Computed values

According to DFT (r2SCAN), the neutral Ga_{Sc} defect in hexagonal ScAuGa (P63/mmc) (36-atom supercell) has a mean outward relaxation of the nearest neighbours around the defect of -0.037 Å and a maximum atomic displacement in the host lattice of 0.231 Å.
According to DFT (r2SCAN), the neutral Vac_{P} defect (4-fold site) in tetragonal La2Ni4AlP3 (P-4m2) (30-atom supercell) has a mean outward relaxation of the nearest neighbours around the defect of 0.217 Å and a maximum atomic displacement in the host lattice of 0.222 Å.
At the DFT (r2SCAN) level, the neutral Va_{F} defect in cubic VF3 (Pm-3m) (32-atom supercell) shows a mean outward relaxation of the nearest neighbours around the defect of 0.030 Å and a maximum atomic displacement in the host lattice of 0.157 Å.
According to DFT (r2SCAN), the neutral Vac_{Al} defect (site 5 of 5) in tetragonal Ti3TaCoAl5 (P4mm) (40-atom supercell) has a mean outward relaxation of the nearest neighbours around the defect of -0.005 Å and a maximum atomic displacement in the host lattice of 0.048 Å.
At the DFT (r2SCAN) level, the neutral Ag_{Zn} defect (site 1 of 2) in tetragonal AgCuZn2 (I-4m2) (36-atom supercell) shows a mean outward relaxation of the nearest neighbours around the defect of 0.036 Å and a maximum atomic displacement in the host lattice of 0.070 Å.
At the DFT (r2SCAN) level, the neutral Vac_{Al} defect in tetragonal Hf2PtAl2 (P4/mbm) (40-atom supercell) shows a mean outward relaxation of the nearest neighbours around the defect of -0.113 Å and a maximum atomic displacement in the host lattice of 0.378 Å.
According to DFT (r2SCAN), the neutral Lu_{Sr} defect in monoclinic Sr2LuBiO6 (C2/m) (30-atom supercell) has a mean outward relaxation of the nearest neighbours around the defect of -0.353 Å and a maximum atomic displacement in the host lattice of 0.397 Å.
According to r2SCAN+D3(BJ), the neutral Vac_{Te} defect (site 1 of 2) in trigonal In2Ga2Se3Te (P3m1) (48-atom supercell) has a mean outward relaxation of the nearest neighbours around the defect of -0.473 Å and a maximum atomic displacement in the host lattice of 0.480 Å.
According to r2SCAN+D3(BJ), a neutral S vacancy (site 2 of 3) in TaPt2S3Se3 (P3m1) (36-atom cell) has a mean outward relaxation of the nearest neighbours around the defect of 0.042 Å and a maximum atomic displacement in the host lattice of 0.084 Å.
According to r2SCAN+rVV10, the neutral Vac_{Re} defect (4-fold site) in monoclinic Mo2Re2S5Te3 (Pm) (48-atom supercell) has a mean outward relaxation of the nearest neighbours around the defect of 0.009 Å and a maximum atomic displacement in the host lattice of 0.149 Å.
At the hybrid DFT (HSE06) level, a neutral S-on-Se antisite in MgZn5S5Se (R3m) (48-atom cell) shows a mean outward relaxation of the nearest neighbours around the defect of -0.079 Å and a maximum atomic displacement in the host lattice of 0.101 Å.
At the DFT (r2SCAN) level, the neutral Vac_{Mg} defect in rhombohedral MgYAu4Al2 (R-3m) (32-atom supercell) shows a mean outward relaxation of the nearest neighbours around the defect of -0.167 Å and a maximum atomic displacement in the host lattice of 0.219 Å.
According to DFT (r2SCAN), the neutral Vac_{Y} defect in tetragonal YTi2Rh2 (I4/mmm) (25-atom supercell) has a mean outward relaxation of the nearest neighbours around the defect of 0.002 Å and a maximum atomic displacement in the host lattice of 0.119 Å.
According to hybrid DFT (HSE06), the neutral Zr_{Hf} defect (site 1 of 2) in tetragonal Hf3ZrO8 (P-42m) (24-atom supercell) has a mean outward relaxation of the nearest neighbours around the defect of 0.005 Å and a maximum atomic displacement in the host lattice of 0.006 Å.
According to hybrid DFT (HSE06), a neutral Zn-on-Cd antisite (site 1 of 3) in Cd3Zn2S4Te (Imm2) (30-atom cell) has a mean outward relaxation of the nearest neighbours around the defect of -0.149 Å and a maximum atomic displacement in the host lattice of 0.164 Å.
According to DFT-PBEsol, a neutral Cr-on-Co antisite in MgCoCrS4 (Imma) (28-atom cell) has a mean outward relaxation of the nearest neighbours around the defect of 0.101 Å and a maximum atomic displacement in the host lattice of 0.109 Å.
At the DFT (r2SCAN) level, a neutral Fe vacancy in FePd7 (Fm-3m) (32-atom cell) shows a mean outward relaxation of the nearest neighbours around the defect of 0.021 Å and a maximum atomic displacement in the host lattice of 0.021 Å.
According to DFT (r2SCAN), the neutral Vac_{H} defect (1-fold site) in tetragonal Sr2PtH4 (I4/mmm) (35-atom supercell) has a mean outward relaxation of the nearest neighbours around the defect of 0.013 Å and a maximum atomic displacement in the host lattice of 0.023 Å.
At the DFT (r2SCAN) level, the neutral Vac_{Mg} defect (site 5 of 5) in tetragonal Mg14AgIn (P4/mmm) (32-atom supercell) shows a mean outward relaxation of the nearest neighbours around the defect of -0.031 Å and a maximum atomic displacement in the host lattice of 0.186 Å.
According to hybrid DFT (HSE06), a neutral Na-on-Sc antisite in Cs2NaScH6 (Fm-3m) (40-atom cell) has a mean outward relaxation of the nearest neighbours around the defect of 0.189 Å and a maximum atomic displacement in the host lattice of 0.189 Å.
According to DFT (r2SCAN), the neutral Si_{Ge} defect in tetragonal SrRhGe2Si (I4mm) (25-atom supercell) has a mean outward relaxation of the nearest neighbours around the defect of -0.056 Å and a maximum atomic displacement in the host lattice of 0.062 Å.
At the DFT (r2SCAN) level, the neutral Vac_{C} defect (next to 6 Ti) in rhombohedral Hf2Ti3Al2C3 (R-3m) (40-atom supercell) shows a mean outward relaxation of the nearest neighbours around the defect of 0.088 Å and a maximum atomic displacement in the host lattice of 0.091 Å.
According to DFT (r2SCAN), a neutral Hf vacancy in HfV2Ga4 (I4/mmm) (28-atom cell) has a mean outward relaxation of the nearest neighbours around the defect of -0.357 Å and a maximum atomic displacement in the host lattice of 0.357 Å.
At the DFT (r2SCAN) level, the neutral Vac_{Te} defect in tetragonal Pd5Ag2Te (I4mm) (32-atom supercell) shows a mean outward relaxation of the nearest neighbours around the defect of -0.022 Å and a maximum atomic displacement in the host lattice of 0.129 Å.
At the hybrid DFT (HSE06) level, a neutral Cd-on-Zn antisite (site 1 of 4) in Cd3Zn4O7 (Cm) (28-atom cell) shows a mean outward relaxation of the nearest neighbours around the defect of 0.171 Å and a maximum atomic displacement in the host lattice of 0.218 Å.
According to DFT (r2SCAN), the neutral Nb_{In} defect in tetragonal Nb2Ru3In (P4/mmm) (24-atom supercell) has a mean outward relaxation of the nearest neighbours around the defect of -0.029 Å and a maximum atomic displacement in the host lattice of 0.061 Å.
At the DFT (r2SCAN) level, the neutral W_{Ti} defect in tetragonal TiW2 (I4/mmm) (27-atom supercell) shows a mean outward relaxation of the nearest neighbours around the defect of -0.024 Å and a maximum atomic displacement in the host lattice of 0.025 Å.
According to DFT (r2SCAN), a neutral In-on-Co antisite in InCoF6 (R-3) (32-atom cell) has a mean outward relaxation of the nearest neighbours around the defect of 0.142 Å and a maximum atomic displacement in the host lattice of 0.191 Å.
According to DFT (r2SCAN), a neutral Rh vacancy in CrIr2Rh (P4/mmm) (32-atom cell) has a mean outward relaxation of the nearest neighbours around the defect of -0.033 Å and a maximum atomic displacement in the host lattice of 0.040 Å.
According to DFT (r2SCAN), the neutral Vac_{Si} defect (next to 2 Ir and 6 Ru) in orthorhombic Ru7IrSi8 (Fmmm) (32-atom supercell) has a mean outward relaxation of the nearest neighbours around the defect of 0.038 Å and a maximum atomic displacement in the host lattice of 0.101 Å.
At the DFT (r2SCAN) level, a neutral N vacancy (next to 4 Ti) in HfTi2N4 (Cmcm) (42-atom cell) shows a mean outward relaxation of the nearest neighbours around the defect of 0.141 Å and a maximum atomic displacement in the host lattice of 0.144 Å.
At the hybrid DFT (HSE06) level, the neutral Vac_{O} defect (site 2 of 2) in orthorhombic MgSnO2 (Fmm2) (36-atom supercell) shows a mean outward relaxation of the nearest neighbours around the defect of -0.012 Å and a maximum atomic displacement in the host lattice of 0.168 Å.